DFT-PBE predicts that hcp Li has a length of lattice vector a of 3.063 angstrom, a lattice parameter c of 4.993 angstrom, a ρ of 0.568 g/cc and an average nearest-neighbor distance ⟨d_NN⟩ of 3.059 angstrom. When it is measured, a = 3.111 Å (hexagonal) and the density is 0.544 g/cm³ (hcp, 78 K, X-ray diffraction). DFT-PBE gives monoclinic LuScTa₂O₈ in P2 (+0.75% uniaxial strain along [001]) a length of lattice vector a of 4.921 angstrom, a lattice constant b of 5.783 angstrom, a lattice parameter c of 5.255 angstrom, a ρ of 7.888 g/cc, an average nearest-neighbor distance ⟨d_NN⟩ of 1.980 angstrom and a shortest Lu–X distance (X in the first shell) of 2.186 angstrom.